Calculated properties

Q: What does DFT-r2SCAN give for tetragonal As2 Ni4 Tm1 (P42/mnm)?
A: The 5d orbital population per Tm atom (occupied states) is 2.4, the 3d orbital population per Ni atom (occupied states) is 8.9, the occupied Ni 3d band center relative to the Fermi level is -2.02 eV, the 4s orbital population per As atom (occupied states) is 1.5, the occupied As 4s band center relative to the Fermi level is -12.61 eV and the 4p orbital population per As atom (occupied states) is 3.8.

Task: estimate the r²SCAN+U result for Na2Ba3Cr4F20 (P21/c).
Answer: theoretical band gap 3.70 eV

Task: estimate the r²SCAN shifted to the HSE06 gap result for monoclinic Ca1 Cd2 K2 O4 (C2/m).
Answer: refractive index at 589 nm in a direction 18° from the a axis 1.85, index of refraction along b at a wavelength of 589 nm 1.87 and principal index of refraction at λ = 589 nm with vibration direction 55° from c 2.11

Q: What does DFT-r2SCAN give for monoclinic Ac1 Ca2 O6 Sb1 (Pc)?
A: The cell volume per atom is 14.0 Å³ per atom.

Task: estimate the r²SCAN+rVV10 result for orthorhombic Ac2 Cu1 Rb1 S4 (Cmcm).
Answer: average Rb Bader charge 0.83 e, average Cu Bader charge 0.43 e, average Ac Bader charge 2.03 e and average S Bader charge -1.33 e

Task: estimate the DFT-r2SCAN result for rhombohedral Ca1 Sc1 Se2 (R-3m).
Answer: R(450 nm) 12 %, R(550 nm) 10 %, R(633 nm) 12 % and R(650 nm) 14 %

Q: What does DFT-r2SCAN give for CuSO4·3H2O (Cc)?
A: The E_hull is 0.0 meV atom⁻¹, the cohesive energy is 3.85 eV per atom and the density is 2.69 g cm⁻³.
In the lab, it shows a density of 2.66 g/cm³ (monoclinic).

Task: estimate the DFT-r2SCAN result for Ti3ZnN (Pm-3m).
Answer: imaginary part of the dielectric constant due to interband transitions at 0.5 eV 26, imaginary part of the dielectric constant due to interband transitions at 0.75 eV 27, imaginary part of the dielectric constant due to interband transitions at 1 eV 20, imaginary part of the dielectric constant due to interband transitions at 1.25 eV 18, imaginary part of the dielectric constant due to interband transitions at 1.5 eV 25 and imaginary part of the dielectric constant due to interband transitions at 2 eV 23

Q: What does r²SCAN+U give for Sr3LaFe2Ta2O12 (P1)?
A: The formation enthalpy is -3.09 eV per atom.

Q: What does DFT-r2SCAN give for monoclinic Co3 Ni1 (P21/m)?
A: The second-order elastic constant C44 is 102 GPa, the second-order elastic constant C55 is 96.1 GPa, the second-order elastic constant C66 is 94.0 GPa, the second-order elastic constant C15 is -0.1 GPa, the second-order elastic constant C25 is 4.1 GPa and the second-order elastic constant C35 is 2.2 GPa.

Task: estimate the DFT-r2SCAN result for triclinic Cu1 Ir1 Mg2 O6 (P1).
Answer: G 68.8 GPa, tensile modulus 180 GPa, ν 0.30, density 6.47 g cm⁻³, bulk modulus (K) 146 GPa and universal anisotropy 0.57

Q: What does DFT-HSE06 give for triclinic F6 Fe1 Li2 Mg1 (P1)?
A: The theoretical band gap is 4.37 eV.

Q: What does DFT-r2SCAN give for monoclinic Bi1 Na3 O4 (P2/c)?
A: The Pugh's ratio B/G is 1.52, the longitudinal acoustic velocity is 4.85 km/s, the transverse sound velocity is 2.87 km/s, the average speed of sound is 3.18 km/s, the θD is 403 K and the amorphous limit of the lattice thermal conductivity is 1.1 W/mK.

Q: What does r²SCAN+rVV10 shifted to the HSE06 gap give for triclinic C12H13CdCl2N5 (P-1)?
A: The direct-transition absorption onset at α = 1 × 10⁴ cm⁻¹ is 4.19 eV, the theoretical onset energy in excess of the band gap Eg is 0.14 eV, the direct-transition absorption onset at α = 10 × 10⁴ cm⁻¹ is 4.48 eV, the 589 nm absorption coefficient due to k-conserving transitions is 0.00 per μm and the photovoltaic efficiency limit of a 0.5 μm film from direct optical transitions is 0.0 %.

Task: estimate the DFT-r2SCAN result for orthorhombic In1 La3 Ni1 Rh2 Sn2 (Amm2).
Answer: average La Bader charge 1.39 e, average Ni Bader charge -0.69 e, average Rh Bader charge -1.29 e, average In Bader charge -0.21 e and average Sn Bader charge -0.35 e

Q: What does DFT-r2SCAN give for cubic La1 Mg4 Y1 (F-43m)?
A: The mean La Bader volume is 31.3 Å^3, the mean Y Bader volume is 24.5 Å^3 and the mean Mg Bader volume is 26.8 Å^3.

Task: estimate the DFT-r2SCAN result for rhombohedral Ca3 O6 Sb1 (R-3).
Answer: formation enthalpy -2.53 eV per atom

Task: estimate the DFT-r2SCAN result for Sc4NiPt3 (Pmmm).
Answer: spectral width of the hyperbolic regime 0.00 eV and average interband ε₂ between 800 and 2500 nm 11

Q: What does r²SCAN+rVV10 shifted to the HSE06 gap give for TlZrS2Cl (P21/m)?
A: The principal refractive index at 589 nm (axis nearly normal to the ab plane) is 2.66, the refractive index at 589 nm in a direction 4° from the a axis is 2.90 and the index of refraction along b at a wavelength of 589 nm is 3.11.

Task: estimate the r²SCAN+rVV10 result for trigonal Ca1 Ni3 Sr1 (P3m1).
Answer: average Sr Bader charge 1.00 e, average Ca Bader charge 0.75 e and average Ni Bader charge -0.58 e

Q: What does DFT-r2SCAN give for hexagonal B3 Co7 Tm2 (P6/mmm)?
A: The density is 9.62 g cm⁻³.

Q: What does r²SCAN+rVV10 shifted to the HSE06 gap give for monoclinic Br8 Np1 Sr1 Tl2 (P2/m)?
A: The refractive index in the long-wavelength limit is 1.94, the ε∞ is 3.78, the refractive index n (λ = 589 nm) is 2.18, the Δn(λ → ∞) is 0.118, the 589 nm birefringence is 0.361 and the direct-transition absorption onset at α = 1 × 10⁴ cm⁻¹ is 2.13 eV.

Q: What does r²SCAN+U shifted to the HSE06 gap give for SrZnCoF6 (P-31c)?
A: The refractive index in the long-wavelength limit is 1.47, the ε∞ is 2.16, the refractive index n (λ = 589 nm) is 1.48, the Δn(λ → ∞) is 0.013, the 589 nm birefringence is 0.013 and the Abbe coefficient is 82.

Task: estimate the DFT-r2SCAN result for hexagonal Ge4 Pr1 Rh6 (P-6m2).
Answer: CIE 1976 lightness 77, a* 2, b* value 0.00 and C* 2

Q: What does DFT-r2SCAN give for tetragonal Ga3 La1 Ni1 (I-4m2)?
A: The Vzz at the La nucleus is 3.17 ×10²¹ V/m², the La-site field-gradient asymmetry parameter is 0.00, the La quadrupolar coupling magnitude is 15.8 MHz, the frequency of the uppermost La NQR line is 3.38 MHz, the Vzz at the Ni nucleus is -0.87 ×10²¹ V/m² and the Ni-site field-gradient asymmetry parameter is 0.00.

Q: What does DFT-r2SCAN give for rhombohedral Cr1 In3 S6 (R3)?
A: The effective hole mass parallel to the ab plane is 3.5 m_e and the m*h,∥c is 3.7 m_e.

Task: estimate the r²SCAN+U result for cubic Fe1 O6 Sr2 Zr1 (Fm-3m).
Answer: cell volume per atom 12.7 Å³ per atom

Q: What does DFT-r2SCAN give for Rh3Pd2Pt4 (C2/m)?
A: The Curie point temperature is 501 K, the TMF is 669 K, the Weiss temperature θW is 582 K and the magnon bandwidth is 978 meV.

Task: estimate the DFT-r2SCAN result for monoclinic In7 La3 Ni4 (C2/m).
Answer: imaginary part of the dielectric constant due to interband transitions at 0.5 eV 76, imaginary part of the dielectric constant due to interband transitions at 0.75 eV 59, imaginary part of the dielectric constant due to interband transitions at 1 eV 48, imaginary part of the dielectric constant due to interband transitions at 1.25 eV 35, imaginary part of the dielectric constant due to interband transitions at 1.5 eV 29 and imaginary part of the dielectric constant due to interband transitions at 2 eV 17

Task: estimate the DFT-r2SCAN result for tetragonal ordered MgIn0.8Al0.2 (P4/mmm).
Answer: imaginary part of the dielectric constant due to interband transitions at 3 eV 5.8 and imaginary part of the dielectric constant due to interband transitions at 5 eV 0.87

Q: What does DFT-r2SCAN give for tetragonal Ca1 Co1 La2 Mg1 (P4/mmm)?
A: The real part of the relative permittivity at 633 nm is -4.6 and the imaginary part of the dielectric constant at a wavelength of 633 nm is 13.

Task: estimate the DFT-r2SCAN result for tetragonal B2 Co5 Ga1 Y2 (P4/mbm).
Answer: product of resistivity and electron mean free path along the least favourable axis 51.5 ×10⁻¹⁶ Ω m² and transport spin polarisation -9 %